r²SCAN+U predicts that AgF3Fe2 (C2) has a degree of spin polarisation of a current flowing in the best direction of 0.0 %, a maximum altermagnetic splitting ΔE_max of 0.00 eV, a mean altermagnetic band splitting of 0.000 eV and an energy of the lowest non-altermagnetic order relative to the lowest altermagnetic order of -17.8 meV per magnetic atom. r2SCAN meta-GGA gives marcasite FeTe2 (Pnnm) a degree of spin polarisation of a current flowing in the best direction of 0.0 %, a maximum altermagnetic splitting ΔE_max of 0.00 eV and a mean altermagnetic band splitting of 0.000 eV. r2SCAN meta-GGA gives H2MnNa2O (R3m) a degree of spin polarisation of a current flowing in the best direction of 0.0 %, a maximum altermagnetic splitting ΔE_max of 0.00 eV and a mean altermagnetic band splitting of 0.000 eV. r²SCAN+rVV10 gives α-MnSe a degree of spin polarisation of a current flowing in the best direction of 0.0 %, a maximum altermagnetic splitting ΔE_max of 0.00 eV and a mean altermagnetic band splitting of 0.000 eV. r²SCAN+U+rVV10 gives Br3V (P-1) a degree of spin polarisation of a current flowing in the best direction of 0.0 %, a maximum altermagnetic splitting ΔE_max of 0.00 eV and a mean altermagnetic band splitting of 0.000 eV. r²SCAN+U+rVV10 predicts that Cl3CsTi (P63/mmc) has a degree of spin polarisation of a current flowing in the best direction of 0.0 %, a maximum altermagnetic splitting ΔE_max of 0.00 eV and a mean altermagnetic band splitting of 0.000 eV. r²SCAN+rVV10 gives Co2O5S (I41/amd) a degree of spin polarisation of a current flowing in the best direction of 0.0 %. r2SCAN meta-GGA predicts that FeS (P42/mnm) has a degree of spin polarisation of a current flowing in the best direction of 29 %, a maximum altermagnetic splitting ΔE_max of 0.17 eV, a mean altermagnetic band splitting of 0.029 eV and an energy of the lowest non-altermagnetic order relative to the lowest altermagnetic order of 75.0 meV per magnetic atom. r²SCAN+U gives γ-Fe2O4Si (Fd-3m) a degree of spin polarisation of a current flowing in the best direction of 0.0 %, a maximum altermagnetic splitting ΔE_max of 0.00 eV, a mean altermagnetic band splitting of 0.000 eV and an energy of the lowest non-altermagnetic order relative to the lowest altermagnetic order of -4.5 meV per magnetic atom. r²SCAN+U gives FeO (C2/c) a degree of spin polarisation of a current flowing in the best direction of 0.0 %, a maximum altermagnetic splitting ΔE_max of 0.00 eV, a mean altermagnetic band splitting of 0.000 eV and an energy of the lowest non-altermagnetic order relative to the lowest altermagnetic order of -2.0 meV per magnetic atom. r²SCAN+U predicts that F12Fe2Li3Pd (Cmm2) has a degree of spin polarisation of a current flowing in the best direction of 0.0 %, a maximum altermagnetic splitting ΔE_max of 0.00 eV and a mean altermagnetic band splitting of 0.000 eV. r²SCAN+U predicts that Li4CrCl6F (F-43m) has a degree of spin polarisation of a current flowing in the best direction of 0.0 %, a maximum altermagnetic splitting ΔE_max of 0.00 eV and a mean altermagnetic band splitting of 0.000 eV. r2SCAN meta-GGA predicts that C2FeSc (P4/nmm) has a degree of spin polarisation of a current flowing in the best direction of 0.0 %, a maximum altermagnetic splitting ΔE_max of 0.00 eV and a mean altermagnetic band splitting of 0.000 eV. r2SCAN meta-GGA gives CuMgP (Pnma) a degree of spin polarisation of a current flowing in the best direction of 0.0 %, a maximum altermagnetic splitting ΔE_max of 0.00 eV and a mean altermagnetic band splitting of 0.000 eV. r²SCAN+U+rVV10 predicts that F7KV2 (Imma) has a degree of spin polarisation of a current flowing in the best direction of 0.0 %. r2SCAN meta-GGA predicts that orthorhombic CuGeO3 has a degree of spin polarisation of a current flowing in the best direction of 0.0 %, a maximum altermagnetic splitting ΔE_max of 0.00 eV, a mean altermagnetic band splitting of 0.000 eV and an energy of the lowest non-altermagnetic order relative to the lowest altermagnetic order of -23.5 meV per magnetic atom.